r2SCAN gives Sr2Ca2Pd15 (R-3m) a Pd 4d orbital occupancy per atom of 9.4 and a centroid of the occupied Pd 4d PDOS (EF = 0) of -2.41 eV.

r2SCAN predicts that Ag3ZnIn2 (C2/c) has an In 5p orbital occupancy per atom of 2.6 and a centroid of the occupied In 5p PDOS (EF = 0) of -3.34 eV.

r2SCAN predicts that Rh5Zn2InB2 (P4/mbm) has an In 5p orbital occupancy per atom of 2.2, a centroid of the occupied In 5p PDOS (EF = 0) of -3.86 eV, a B 2p orbital occupancy per atom of 2.4 and a centroid of the occupied B 2p PDOS (EF = 0) of -4.82 eV.

r2SCAN predicts that CsGd(SO4)2 (R32) has a Cs 5p orbital occupancy per atom of 6.0, a VBM-referenced center of mass of the occupied Cs 5p partial DOS of -5.24 eV, a Gd 5d orbital occupancy per atom of 1.1, a VBM-referenced center of mass of the occupied Gd 5d partial DOS of -4.13 eV, a Gd 4f orbital occupancy per atom of 7.1 and a VBM-referenced center of mass of the occupied Gd 4f partial DOS of -2.62 eV.

r2SCAN gives Sr5Pd2Au (I4/mcm) a Pd 4d orbital occupancy per atom of 9.7, a centroid of the occupied Pd 4d PDOS (EF = 0) of -2.84 eV, an Au 5d orbital occupancy per atom of 9.9 and a centroid of the occupied Au 5d PDOS (EF = 0) of -4.39 eV.

r2SCAN gives Y2IrCuC (P4/mmm) a C 2p orbital occupancy per atom of 3.3 and a centroid of the occupied C 2p PDOS (EF = 0) of -4.25 eV.

r2SCAN+rVV10 gives Cs6SF4 (Cmcm) a Cs 5p orbital occupancy per atom of 5.9, a VBM-referenced center of mass of the occupied Cs 5p partial DOS of -8.60 eV, a S 3p orbital occupancy per atom of 5.4, a VBM-referenced center of mass of the occupied S 3p partial DOS of -0.38 eV, a F 2p orbital occupancy per atom of 5.8 and a VBM-referenced center of mass of the occupied F 2p partial DOS of -3.75 eV.

r2SCAN gives Ba2SrB18 (P4/mmm) a Ba 5p orbital occupancy per atom of 5.9, a centroid of the occupied Ba 5p PDOS (EF = 0) of -12.33 eV, a B 2p orbital occupancy per atom of 2.5 and a centroid of the occupied B 2p PDOS (EF = 0) of -4.13 eV.

r2SCAN predicts that Sc6SbSe2S3 (C2/m) has a Sc 3d orbital occupancy per atom of 2.0, a centroid of the occupied Sc 3d PDOS (EF = 0) of -3.23 eV, a Sb 5s orbital occupancy per atom of 1.6, a centroid of the occupied Sb 5s PDOS (EF = 0) of -10.08 eV, a Sb 5p orbital occupancy per atom of 4.0 and a centroid of the occupied Sb 5p PDOS (EF = 0) of -2.96 eV.

r2SCAN+rVV10 gives Gd8CrTe13Cl (Cmc21) a Gd 5d orbital occupancy per atom of 1.9, a Gd 4f orbital occupancy per atom of 7.1, a centroid of the occupied Gd 4f PDOS (EF = 0) of -5.84 eV, a Cr 3d orbital occupancy per atom of 4.8, a centroid of the occupied Cr 3d PDOS (EF = 0) of -2.19 eV and a Te 5s orbital occupancy per atom of 1.7.

r2SCAN+rVV10 predicts that BaRh2Bi2 (P21/m) has a Bi 6p orbital occupancy per atom of 3.5 and a centroid of the occupied Bi 6p PDOS (EF = 0) of -3.21 eV.

r2SCAN gives Mn3Sn2Ge (P6/mmm) a Ge 4s orbital occupancy per atom of 1.6, a centroid of the occupied Ge 4s PDOS (EF = 0) of -8.67 eV, a Ge 4p orbital occupancy per atom of 2.9 and a centroid of the occupied Ge 4p PDOS (EF = 0) of -3.02 eV.

r2SCAN predicts that La6Fe9Al5 (I4/mcm) has an Al 3p orbital occupancy per atom of 2.4 and a centroid of the occupied Al 3p PDOS (EF = 0) of -2.30 eV.

r2SCAN predicts that Sc6Rh7Ga16 (Fm-3m) has a Ga 4p orbital occupancy per atom of 2.2 and a centroid of the occupied Ga 4p PDOS (EF = 0) of -3.84 eV.

r2SCAN gives Sc2PdGe2 (C2/m) a Ge 4p orbital occupancy per atom of 3.2 and a centroid of the occupied Ge 4p PDOS (EF = 0) of -3.17 eV.

r2SCAN gives Ba3CaSn2O9 (P-3m1) a Ba 5p orbital occupancy per atom of 5.9, a centroid of the occupied Ba 5p PDOS (EF = 0) of -10.67 eV, a Sn 5s orbital occupancy per atom of 0.6, a centroid of the occupied Sn 5s PDOS (EF = 0) of -6.10 eV, a Sn 5p orbital occupancy per atom of 0.9 and a centroid of the occupied Sn 5p PDOS (EF = 0) of -3.42 eV.

r2SCAN predicts that Sr2LuPaO6 (P21/c) has a Pa 5f orbital occupancy per atom of 1.5, a VBM-referenced center of mass of the occupied Pa 5f partial DOS of -1.59 eV, an O 2p orbital occupancy per atom of 4.9 and a VBM-referenced center of mass of the occupied O 2p partial DOS of -1.79 eV.

r2SCAN gives Y2CoRuZn (Imm2) an Y 4d orbital occupancy per atom of 2.2, a centroid of the occupied Y 4d PDOS (EF = 0) of -2.15 eV, a Co 3d orbital occupancy per atom of 7.8, a centroid of the occupied Co 3d PDOS (EF = 0) of -2.14 eV, a Ru 4d orbital occupancy per atom of 7.6 and a centroid of the occupied Ru 4d PDOS (EF = 0) of -2.07 eV.

r2SCAN+rVV10 predicts that LaYAs2 (P4/mmm) has a La 5d orbital occupancy per atom of 2.0, a La 4f orbital occupancy per atom of 0.2, a centroid of the occupied La 4f PDOS (EF = 0) of -1.37 eV, an Y 4d orbital occupancy per atom of 1.8, an As 4s orbital occupancy per atom of 1.5 and a centroid of the occupied As 4s PDOS (EF = 0) of -9.90 eV.

r2SCAN+rVV10 gives C5H4BrNO3 (Pna21) a N 2p orbital occupancy per atom of 1.8, a VBM-referenced center of mass of the occupied N 2p partial DOS of -7.57 eV, a Br 4p orbital occupancy per atom of 5.1 and a VBM-referenced center of mass of the occupied Br 4p partial DOS of -1.38 eV.

r2SCAN+U+rVV10 gives CsSrMn2Cl8 (P-3) a Cs 5p orbital occupancy per atom of 6.0, a centroid of the occupied Cs 5p PDOS (EF = 0) of -6.45 eV, a Mn 3d orbital occupancy per atom of 5.1, a centroid of the occupied Mn 3d PDOS (EF = 0) of -2.97 eV, a Cl 3p orbital occupancy per atom of 5.6 and a centroid of the occupied Cl 3p PDOS (EF = 0) of -1.95 eV.

r2SCAN+rVV10 gives C28H34N4O4 (P-1) a C 2p orbital occupancy per atom of 2.8, a VBM-referenced center of mass of the occupied C 2p partial DOS of -4.87 eV, a H 1s orbital occupancy per atom of 0.7, a VBM-referenced center of mass of the occupied H 1s partial DOS of -5.08 eV, an O 2p orbital occupancy per atom of 4.1 and a VBM-referenced center of mass of the occupied O 2p partial DOS of -5.53 eV.

r2SCAN predicts that La4YAg5 (P4/mmm) has a La 5d orbital occupancy per atom of 2.3, a centroid of the occupied La 5d PDOS (EF = 0) of -1.71 eV, a La 4f orbital occupancy per atom of 0.1, a centroid of the occupied La 4f PDOS (EF = 0) of -1.47 eV, an Y 4d orbital occupancy per atom of 2.0 and a centroid of the occupied Y 4d PDOS (EF = 0) of -1.88 eV.

r2SCAN gives Ca2Au3In4Si2 (Cmmm) an Au 5d orbital occupancy per atom of 9.6, a centroid of the occupied Au 5d PDOS (EF = 0) of -5.32 eV, an In 5s orbital occupancy per atom of 1.2, a centroid of the occupied In 5s PDOS (EF = 0) of -5.75 eV, an In 5p orbital occupancy per atom of 2.2 and a centroid of the occupied In 5p PDOS (EF = 0) of -3.47 eV.